Computed values

At the transition-state theory on rev-vdW-DF2//r2SCAN+rVV10 (no better than guessing on published processes) level, the initial uptake of MoCl5 after the inhibitor pinacolborane (100 Pa; a layer with a one-molecule gap in each cell wherever it stays) on clean Mo(110) vs. amorphous SiO2 with 4.1 OH/nm² (precursor pressure of 10 Pa) (remark: this method missed its lab check on sticking probabilities; first steps on ideal surfaces, not a film's selectivity; one patch of a glass that a learned potential made; the slab has a lower form; this approach missed its lab check on selectivity; uptake on Mo(110) is rough; uptake on SiO2 is rough) shows a log10 of the ratio of the uptake rate on Mo(110) to that on SiO2 at 250 °C of 2.0, a log10 of the ratio of the uptake rate on Mo(110) to that on SiO2 at 400 °C of 2.5 and a log10 of the ratio of the uptake rate on Mo(110) to that on SiO2 at 550 °C of 2.8.